Q: What does r²SCAN give for C₃MoTi₂ (space group Pnma, #62)?
A: The enthalpy of formation is -0.68 eV/atom.

Q: What does HSE06 give for CaBi(PO4)Cl2 (space group P-1)?
A: The computed energy band gap is 5.54 eV.

Q: What does r2SCAN+rVV10 give for GaLa₃P₄ (space group Pmc2₁, #26)?
A: The atomic volume is 24.4 Å^3/atom.

Task: estimate the r²SCAN result for Ag2Zn3O4 (space group Cc).
Answer: mass density 6.70 g/cc, signed distance to the hull of all other phases (positive above) 22 meV atom⁻¹ and cohesive energy 3.51 eV/atom

Q: What does r²SCAN give for Y3B (space group Pmma)?
A: The enthalpy of formation is -0.21 eV/atom.

Task: estimate the r2SCAN+U result for CoO₆Rh₃ (space group R3, #146).
Answer: total magnetic moment per atom 0.20 μB/atom

Q: What does HSE06 give for GeHf₂N₄ (space group Pmma, #51)?
A: The enthalpy of formation is -1.18 eV/atom.

Task: estimate the r²SCAN result for N₂Si (space group I4̄m2, #119).
Answer: enthalpy of formation -0.20 eV/atom